Calculated properties

Task: estimate the HSE06 result for MgZnO2 [P4/mmm] (remark: doubtful: it includes the strain energy of another functional's geometry).
Answer: mixing energy relative to MgO and ZnO in the Fm-3m structure -3.409 meV atom⁻¹